- α-cristobalite SiO2(101) with 4.9 single silanols per nm², band of the bend of OH bonded to Sn (mixed with the Si-O stretch of OH bonded to Si; motion of the slab's own bonds; the higher in wavenumber of 2 such; one mode per cell) at the reacting site before the step Sn-O-H* + HfCl4 → Sn-O-HfCl3* + HCl (earlier: SnCl4 binds at O-H and loses Cl as HCl, then H2O replaces the grafted group's Cl with OH, releasing HCl (three times)), 1.6 nm² cell: PBEsol (remark: not checked against measurements; rough, from few k-points) in-plane IR intensity per cell (x + y) 66 km/mol